First-principles data

- BaTaO3 (Pm-3m): PBEsol νH 0.292, longitudinal sound speed in the polycrystalline material 6.005 km s⁻¹, polycrystalline shear wave velocity 3.256 km s⁻¹, Debye temperature (elastic) 454.2 K